{"formula": "Ca2BiO4", "sg": "Fd-3m", "case": "neutral calcium vacancy, 56 atoms/cell", "xc": "r2SCAN meta-GGA", "density of states within about 0.4 eV of the Fermi level [states/eV per atom]": 0.294}
{"formula": "Mo3PbO8", "sg": "Immm", "xc": "SevenNet-l3i5 (machine-learned potential)", "volume [Å³ per atom]": 13.1}
{"formula": "MgSn3Zn4O8", "sg": "Pm", "case": "substitutional fluorine impurity at the oxygen site (site 8 of 8), site fraction 1/16", "xc": "r²SCAN+D3(BJ)", "lattice constant a [Å]": 6.743, "lattice constant b [Å]": 4.092, "lattice constant c [Å]": 9.213, "mean distance from the doped site to its 4 nearest neighbours [Å]": 2.251, "change in volume per atom [%]": -1.617}
{"formula": "Ga2AlB2P5", "sg": "Cm", "xc": "r2SCAN meta-GGA", "energy of formation [eV per atom]": -0.38}
{"formula": "Fe2RhPd", "sg": "P4/mmm", "case": "neutral Pd-on-Fe antisite, 32-atom cell", "xc": "r2SCAN meta-GGA", "mean outward shift of the defect site's first shell of neighbours [Å]": 0.019, "largest shift of a host atom [Å]": 0.070}
{"formula": "Fe2CoPt", "sg": "I-4m2", "case": "neutral iron vacancy (site 2 of 2), 36 atoms/cell", "xc": "r2SCAN meta-GGA", "density of states within about 0.4 eV of the Fermi level [states/eV per atom]": 0.704, "spin polarisation near the Fermi level [%]": -62.47, "net spin moment of the cell [μB]": 71.82, "largest spin moment on one atom [μB]": 3.169}
{"formula": "La2Pd4Ge3Si", "sg": "P-4m2", "case": "neutral lanthanum vacancy, pure-element reservoirs, 30-atom supercell", "xc": "optB88-vdW", "remark": "doubtful: it includes the strain energy of another functional's geometry", "defect formation energy [eV]": 4.16}
{"formula": "Sc4C2F", "sg": "R-3m", "case": "(11-20)-oriented surface, 4.9 Å thin film", "xc": "r2SCAN meta-GGA", "work function [eV]": 2.99}
{"formula": "MgLa12Al3", "sg": "P4/mmm", "xc": "r2SCAN meta-GGA", "lattice constant a [Å]": 5.025, "lattice constant c [Å]": 20.06}
{"formula": "VIr2Zn", "sg": "P4/mmm", "xc": "PET-OMAD-S (machine-learned potential)", "elastic constant C44 [GPa]": 125.0, "Poisson's ratio (Hill average)": 0.327, "longitudinal speed of sound in a polycrystal [km/s]": 4.845, "transverse speed of sound in a polycrystal [km/s]": 2.458, "elastic Debye temperature [K]": 344.6}
{"formula": "Co8Si", "sg": "I4/mmm", "xc": "DFT (PBEsol)", "calculated band gap [eV]": 0.00}
{"formula": "YAuCuSi2", "sg": "I-4m2", "case": "(100)-oriented surface, 10.1 Å thin film", "xc": "r2SCAN meta-GGA", "surface energy [J/m²]": 1.50}
{"formula": "Ga2AlAs2Sb", "sg": "Pm", "case": "neutral arsenic vacancy (site 2 of 4), pure-element reservoirs, 24-atom supercell", "xc": "PBEsol+D3(BJ)", "remark": "doubtful: it includes the strain energy of another functional's geometry", "defect formation energy [eV]": 3.56}
{"formula": "Ba5CaSi12", "sg": "R3m", "case": "middle pair", "xc": "r2SCAN meta-GGA", "density of states within about 0.4 eV of the Fermi level [states/eV per atom]": 0.516}
{"formula": "TiRh", "sg": "Cmcm", "case": "(010) surface, 9.3 Å film", "xc": "DFT (PBEsol)", "calculated band gap [eV]": 0.00, "lab value": "bulk TiRh (phase not stated): band gap = 0 eV (a metal, no gap)"}
{"formula": "Ni2Ge3O8", "sg": "C2/m", "case": "(110)-oriented surface, 4.9 Å thin film", "xc": "r²SCAN+rVV10", "largest spin moment on one atom [μB]": 1.625}
{"formula": "Ag12In2Sn", "sg": "I4/m", "xc": "r2SCAN meta-GGA", "energy of formation [eV per atom]": -0.02}
{"formula": "BaCoO2", "sg": "P3121", "xc": "PBEsol+DMFT", "largest lasting moment of a d shell in the paramagnet [μB]": 2.837, "largest instantaneous moment of a d shell [μB]": 2.869}
{"formula": "6R-TaSe2", "case": "substitutional tellurium impurity at the selenium site (site 1 of 4), site fraction 1/16", "xc": "optB88-vdW", "remark": "doubtful: it includes the strain energy of another functional's geometry", "substitution energy [eV]": 0.70}
{"formula": "RbGaF3", "sg": "P-1", "xc": "r2SCAN meta-GGA", "lattice constant a [Å]": 4.593, "lattice constant c [Å]": 6.710, "density [g/cm³]": 3.739}
{"formula": "ZrMn6Ge6", "sg": "P6/mmm", "case": "(10-11)-oriented surface, 11.5 Å thin film", "xc": "DFT (PBEsol)", "density of states within about 0.2 eV of the Fermi level [states/eV per atom]": 0.585, "spin polarisation near the Fermi level [%]": 3.18, "largest spin moment on one atom [μB]": 2.793}
{"formula": "Zr2TaSe6", "sg": "P-1", "case": "substitutional antimony impurity at the selenium site (next to 2 Ta and 1 Zr), site fraction 1/24", "xc": "r²SCAN+D3(BJ)", "density of states within about 0.4 eV of the Fermi level [states/eV per atom]": 0.300}
{"formula": "Chevrel-phase KMo6S8", "case": "substitutional carbon impurity at the sulfur site (3-fold site), site fraction 1/16", "xc": "r²SCAN+D3(BJ)-ATM+SOC", "density of states within about 0.4 eV of the Fermi level [states/eV per atom]": 0.475}
{"formula": "NbW2", "sg": "Fd-3m", "case": "substitutional scandium impurity at the niobium site, site fraction 1/8", "xc": "r2SCAN meta-GGA", "substitution energy [eV]": -0.78}
{"formula": "La2InGa", "sg": "Fm-3m", "case": "(110)-oriented surface, 10.8 Å thin film", "xc": "rev-vdW-DF2", "density of states within about 0.2 eV of the Fermi level [states/eV per atom]": 0.796}
{"formula": "AgBSe2", "case": "substitutional gallium impurity at the boron site in a sheet, site fraction 1/8", "xc": "HISS", "remark": "doubtful", "ionization potential [eV]": 6.45}
{"formula": "Cs4SeSO6", "sg": "P3m1", "xc": "DFT (PBEsol)", "calculated band gap [eV]": 3.89}
{"formula": "Cu4MnTe3Se", "sg": "Cm", "xc": "r2SCAN meta-GGA", "density [g/cm³]": 6.364, "mean distance to the nearest neighbour [Å]": 2.477, "lattice constant a [Å]": 8.180, "lattice constant b [Å]": 8.298, "lattice constant c [Å]": 7.142, "β of the conventional cell [°]": 123.9}
{"formula": "Sc2FePt", "sg": "Fm-3m", "case": "neutral O interstitial, 32-atom cell, from the pure elements", "xc": "r2SCAN meta-GGA", "remark": "doubtful: the cells may be in different spin or electronic states, so their differences needn't come from the stated change", "defect formation energy [eV]": -4.92}
{"formula": "ScIr2In", "sg": "P4/mmm", "case": "Au substituting for Ir, 1 in 16", "xc": "HSE06 hybrid DFT", "density of states within about 0.4 eV of the Fermi level [states/eV per atom]": 0.229}
{"formula": "MgZn4Se5", "sg": "I-4", "case": "(100)-oriented surface, 18.0 Å thin film", "xc": "BEEF-vdW", "remark": "doubtful: it includes the strain energy of another functional's geometry", "surface energy [J/m²]": 0.69}
{"formula": "In2BiSbTe4", "sg": "P2/m", "case": "neutral antisite indium on the bismuth sublattice, 32 atoms/cell", "xc": "PBEsol+D3(BJ)", "calculated gap between filled and empty levels [eV]": 0.000}